{"formula": "GeN4Si2", "sg": "P2_1/m", "case": "uniaxial strain ∥ [001]: +2.4%, transverse dimensions constant", "xc": "GFN1-xTB (tight binding)", "conduction-band effective mass [m_e]": 0.89}